Simulation summary

## Be2Mg2STe3 (P-4m2)
r2SCAN results
lowest optical-branch frequency at the BZ center (negative for an imaginary mode): 38.61 1/cm